{"formula": "RaCuZnF7", "sg": "P21/c", "xc": "Boltzmann equation in r2SCAN+U", "remark": "without scattering by spins", "lattice thermal conductivity anisotropy κ_max/κ_min at 300 K (r2SCAN+U, BTE)": 1.14, "κ_lat along the lowest-conductivity axis (T = 300 K, BTE, r²SCAN+U) [W/(m·K)]": 1.74, "κl,avg at T = 300 K from r²SCAN+U [W/(m·K)]": 1.84}